Task: estimate the r²SCAN result for zirconium titanium hafnium oxide glass (Ti/(Zr+Ti+Hf) = 0.31, Hf/(Zr+Ti+Hf) = 0.27) (remark: a learned potential made the glass).
Answer: total dielectric constant (electronic + ionic) 22.0

Q: What does r²SCAN with HSE06's shift give for SiAlBOx glass (Si:Al:B = 73:19:8) (remark: a learned potential made the glass)?
A: The calculated Tauc gap is 7.22 eV and the n(633 nm) is 1.486.

Task: estimate the r²SCAN+rVV10 result for amorphous Zn48Sn35Ga17 oxide (remark: a learned potential made the glass).
Answer: volumetric mass density 5.969 g/cm³, modulus of elasticity in tension 106 GPa, average coordination number of the cations 4.87, average bond length d_avg 2.004 Å and formation energy -1.73 eV atom⁻¹

Q: What does r²SCAN with HSE06's shift give for titanium hafnium zirconium oxide glass (Hf/(Ti+Hf+Zr) = 0.3, Zr/(Ti+Hf+Zr) = 0.23) (remark: a learned potential made the glass)?
A: The calculated Tauc gap is 4.26 eV and the n(633 nm) is 2.272.

Q: What does r²SCAN with HSE06's shift give for BSiZrOx glass (B:Si:Zr = 39:39:22) (remark: a learned potential made the glass)?
A: The calculated Tauc gap is 5.79 eV and the n(633 nm) is 1.617.

Q: What does r²SCAN+rVV10 give for Zn-Ga-In-O glass (cation ratio Zn:Ga:In = 66:28:6) (remark: a learned potential made the glass)?
A: The volumetric mass density is 5.520 g/cm³, the modulus of elasticity in tension is 97.6 GPa, the average coordination number of the cations is 4.35, the average bond length d_avg is 1.974 Å and the formation energy is -1.70 eV atom⁻¹.

Task: estimate the r²SCAN+rVV10 result for ZrHfBaOx glass (Zr:Hf:Ba = 65:27:8) (remark: a learned potential made the glass).
Answer: volumetric mass density 6.391 g/cm³, modulus of elasticity in tension 125 GPa, average coordination number of the cations 6.59, average bond length d_avg 2.200 Å and formation energy -3.65 eV atom⁻¹

Q: What does r²SCAN with HSE06's shift give for amorphous Si93Ba7 oxynitride with 77% N (remark: a learned potential made the glass)?
A: The calculated Tauc gap is 4.72 eV and the n(633 nm) is 1.923.